DFT results

Q: What does GGA-PBEsol give for La4PtCu2Pd intermetallic (space group Pmm2, #25)?
A: The formation energy is -0.5 eV per atom.

Task: estimate the PET-MAD-S 1.6 (machine-learned potential) result for Sn4N2TeSe (space group P-6m2, #187).
Answer: formation energy 0.3 eV per atom

Task: estimate the WC result for tantalum niobium phosphide (TaNbP2) (space group Pc, #7) (remark: doubtful: it includes the strain energy of another functional's geometry).
Answer: formation energy -1.1 eV per atom

Task: estimate the GAM result for sodium indium iodide (NaIn2I3) (space group Immm, #71).
Answer: formation energy -0.8 eV per atom

Q: What does optB88-vdW give for La4SbP2S (space group P2/m, #10) (remark: doubtful: it includes the strain energy of another functional's geometry)?
A: The formation energy is -1.8 eV per atom.

Q: What does r²SCAN give for YGeTaO6 (space group P-31c, #163)?
A: The formation energy is -3.0 eV per atom.

Task: estimate the WC result for CuGaTi2Se6 (space group R3) (remark: doubtful: it includes the strain energy of another functional's geometry).
Answer: formation energy -0.7 eV per atom

Q: What does mBEEF give for HfPd6Sn intermetallic (space group P4/mmm, #123)?
A: The formation energy is -0.8 eV per atom.

Task: estimate the r²SCAN result for perovskite UKO3.
Answer: formation energy -3.3 eV per atom
Measurements on it find a formation enthalpy of -1522.9 kJ/mol (powder, 298.15 K, solution calorimetry).

Q: What does LDA give for Ti2VReS8 (space group Imm2) (remark: doubtful: it includes the strain energy of another functional's geometry)?
A: The formation energy is -1.2 eV per atom.

Q: What does r²SCAN give for TaAl5 (space group R32)?
A: The formation energy is -0.2 eV per atom.

Task: estimate the LAK result for titanium iridium oxide (TiIrO3) (space group R3c, #161) (remark: doubtful: it includes the strain energy of another functional's geometry).
Answer: formation energy -1.9 eV per atom

Q: What does HSE give for Ag2CuSn intermetallic (space group P4/mmm, #123)?
A: The formation energy is 0.0 eV per atom.

Q: What does BEEF-vdW give for Cr3W2 intermetallic (space group C2/m, #12)?
A: The formation energy is 0.1 eV per atom.

Q: What does GGA-PBEsol give for Cd5S2SeTe2 (space group I4mm, #107)?
A: The formation energy is -0.4 eV per atom.

Q: What does SevenNet-0 (machine-learned potential) give for niobium nickel silicide (NbNiSi) (space group P4/nmm, #129)?
A: The formation energy is -0.7 eV per atom.

Task: estimate the PET-OMat-S (machine-learned potential) result for Mn5Fe2Ni3 intermetallic (space group P4/mmm, #123).
Answer: formation energy 0.0 eV per atom

Task: estimate the vdW-DF2 result for HgPbSTe (space group R3m).
Answer: formation energy -0.1 eV per atom

Task: estimate the OFR2 result for pentlandite-type Co9Se8 (remark: doubtful: it includes the strain energy of another functional's geometry).
Answer: formation energy -0.3 eV per atom
As measured, Co9Se8 (Fm-3m) has a formation enthalpy of -617.6 kJ/mol, or -0.3765 eV/atom (298.15 K, direct synthesis calorimetry).

Q: What does LDA give for Zn3Pb2S4Se (space group R3m, #160) (remark: doubtful: it includes the strain energy of another functional's geometry)?
A: The formation energy is -0.6 eV per atom.

Q: What does HSE give for Au2AsPO8 (space group P-4) (remark: doubtful: it includes the strain energy of another functional's geometry)?
A: The formation energy is -1.0 eV per atom.

Task: estimate the HSE result for Fe3Au2 intermetallic (space group P4/mmm, #123).
Answer: formation energy 0.0 eV per atom

Q: What does r2SCAN+D3(BJ) give for tantalum hafnium selenide (TaHf2Se6) (space group C2/m, #12)?
A: The formation energy is -1.3 eV per atom.

Task: estimate the GGA-PBEsol result for VMoPtNi intermetallic (space group Pmmm, #47).
Answer: formation energy -0.3 eV per atom